Compound	System	Theory	Remark	Result
Ir(111) with one fcc-bound O atom per four top-layer Ir atoms (2×2 periodicity)	Cl atom (bonded to Al, and to Ir of the surface) of intact adsorbed AlMeCl2, areal coverage of 0.98 per square nanometer	PBEsol ΔSCF on r2SCAN+rVV10 geometries	its lab check passed, but had no case like this; at best metastable, as a reacted form is lower	core-level Cl 2p3/2 binding energy (from the Fermi level, calibrated to one measured line) 198.45 eV
aqueous B-O bond cleavage of [B(OH)3-OSiH3]⁻ (borosilicate glass cluster model) by HF	explicit solvation by 3 extra waters, 1 molar etchant, dissociative channel	ωB97M-V/SMD//B3LYP-D4	this method missed its lab check	Gibbs energy barrier at 25 °C (largest rise from the reactants or any minimum reached first) 32.8 kJ/mol; log10 of the Eyring rate per bond in s⁻¹ (25 °C, 1 mol/L of etchant) 7.0
hydroxylated α-Al2O3(1-102) (4.1 terminal OH/nm², 4.1 bridging OH/nm²)	band of the O-H stretch of OH bonded to Al (one mode per cell) at the reacting site before the step O-H* + SiMe3(NMe2) → O-SiMe3* + HNMe2, 1.2 nm² surface cell	DFT (PBEsol)	not checked against measurements; rough, from few k-points	infrared intensity (per cell, summed over both in-plane directions) 6.9 km/mol
As2Se3 in the amorphous state	one N2 molecule, lowest-energy site in one cell, centered 2.93 Å from the nearest atom of the pristine glass, shortest contact N–Se 3.33 Å	r2SCAN+rVV10	not checked against measurements; a learned potential made the glass	solution energy (from the free gas, negative if bound) -0.16 eV; zero-point correction to the solution energy 0.02 eV
diamond cubic Si	pair made of a substitutional gold atom and a manganese interstitial, charge 0, spin 2, about Cs symmetry, nucleus: Si with 4 Si at 2.33 to 2.36 Å, 4.83 Å from the atom with the most spin, mean of 2 alike	r2SCAN on HSE06 geometries	sensitive to the k-mesh; the isotropic part lacks core polarization	isotropic ²⁹Si hyperfine coupling a -9.32 MHz; axial ²⁹Si hyperfine coupling b (A∥ = a + 2b) -0.84 MHz
In-Zn-O in the amorphous phase (In:Zn at. ratio 5:1)	In atom (bonded to 6 O; 3.60 Å from the defect) at interstitial H (charge -1; as H on metal; nearest metals In at 1.8 Å, In at 1.9 Å, In at 2.1 Å, Zn at 3.1 Å and In at 3.4 Å)	LAK on r2SCAN geometries	such values missed their lab check, which had only other elements; a learned potential made the glass; the structure isn't a minimum in HSE06; usually not the lowest form at this charge	quadrupole coupling C_Q of ¹¹⁵In 86 MHz
SiH2CH3 adsorbed on the Si-terminated TaSi2(10-12) surface pre-covered by 15.7 F nm⁻²	supercell area of 1.53 nm²	rev-vdW-DF2	the surface itself rearranges; the layer rearranges into a lower form than its reference; the layer has a lower arrangement that the search missed; the search may have missed a lower arrangement of the layer; may include a further rebuilding of the surface	shortest bond from adsorbate Si to surface Si 2.40 Å; C-H bond length within the adsorbate 1.10 Å; C-Si bond length within the adsorbate 1.87 Å; Si-H bond length within the adsorbate 1.50 Å
amorphous Al2O3 between Mo(110) electrodes	Al atom (bonded to 5 O at 1.80 to 1.99 Å; 5.0 Å into the amorphous Al2O3 from the electrode's outer plane) in a stack	r2SCAN ΔSCF	atoms' shifts narrowly missed their lab check; one small model of the interface; the stack has a lower, rebuilt form; the shift's zero is unsure by a few tenths of an eV; the frozen core made Al's shifts 12% off in test molecules	core-level Al 2p binding-energy shift (relative to the mean line 3 to 5.5 Å from the metal in the amorphous Al2O3) 0.21 eV
m-ZrO2	tantalum dopant on a zirconium site, charge 0, spin 1/2, about C1 symmetry, nucleus: Zr with 7 O at 2.06 to 2.27 Å, 3.47 Å from the atom with the most spin	hybrid DFT (HSE06)	-	net spin on the atom (in its Voronoi cell) 0.011 electrons; net s spin on the atom (in its PAW sphere) 0.001 electrons; net d spin on the atom (in its PAW sphere) 0.008 electrons
gas-phase dissociative ionization e⁻ + Ga(NH2)(NHtBu)2 → Ga(NHtBu)2⁺ + NH2 + 2 e⁻	-	B2GP-PLYP-D3(BJ)//ωB97X-D3(BJ)	not checked against measurements	thermochemical threshold energy at 0 K 9.53 eV
t-Hf0.5Zr0.5O2 (112) slab in vacuum (P42/nmc, 8 cation layers)	indices in the a, b, c = 3.6, 3.6, 5.2 Å setting, Hf/Zr alternating plane by plane, after adsorption of 3 HF per side per 37 Å² cell	r2SCAN+rVV10	not checked against measurements; it may have no barrier to the lower form; sensitive to the arrangement of H; only metastable; the k-mesh can miss a band edge	electron affinity (from the bulk band edge, mean of both faces) 2.40 eV
Nb2O5 in the amorphous state	one triplet O2 molecule	r2SCAN on r2SCAN+rVV10 geometries	not checked against measurements; a learned potential made the glass; the search can miss sites where the gas takes an electron or reacts; in some cells what the saddle joins is unconfirmed, or the top is approximate, as no saddle converged, or a lower path may be missing	barrier to permeation (highest point of the easiest path through the glass, relative to the free gas, median over 5 cells) 1.74 eV
Si-terminated NiSi2(111)/Ta-terminated TaN(0001) (WC type) coincidence interface with P on the Ni site	solute on the most open Ni site, one per 0.88 nm², 7:12 cell match, 10.9° rotation, TaN strain -1% and -1%	DFT (r2SCAN)	not checked against measurements; an idealized interface, with no sites tried inside the TaN; the solute relaxes over 1 Å off that site	segregation energy from a substitutional site in bulk NiSi2 (negative if bound) -1.58 eV
clean (0001) surface of β-Si3N4	C atom (in C8H12Pt; bonded to 2 H and C, and to Si of the surface) of reacted Pt(MeCp)Me3 (split into C9H15Pt (on N and Si) and H (on N)), areal coverage of 0.67 per square nanometer	HSE06 ΔSCF on r2SCAN+rVV10 geometries	not checked against measurements; the surface is metastable, as it has a lower form; other products may be lower	core-level C 1s binding-energy shift (relative to C bonded to 3 H and C in gaseous Pt(MeCp)Me3) -0.50 eV
elementary step Si2Cl6* → 2 SiCl3* on a C54-TiSi2(111) slab with Si termination and 8.8 CH3/nm² precoverage	supercell area of 1.36 nm²	harmonic transition-state theory on optB88-vdW//rev-vdW-DF2	the same calculation in rev-vdW-DF2 missed its lab check on clean surfaces' barriers; the surface itself rearranges; the layer rearranges into a higher form than its reference, and a lower one may exist; may include a further rebuilding of the surface; only an estimate, as no saddle converged; may be too fast, as any rise to the separated fragments isn't counted	log10 of the forward rate constant in s⁻¹ (200 °C) -39.2; log10 of the forward rate constant in s⁻¹ (300 °C) -30.3; log10 of the forward rate constant in s⁻¹ (400 °C) -24.1; log10 of the reaction probability per collision from the gas (300 °C, if the layer doesn't block it) -42.3
pristine Ru(0001) slab	band of the C-H stretch of CH3 bonded to N (the higher in wavenumber of 2 such; 2 modes per cell) at the reacting site before the step NMe2* → NMe* + CH3* (earlier: NMe2 is adsorbed alone), 1.0 nm² surface cell	rev-vdW-DF2	-	mean length of the stretching bonds 1.108 Å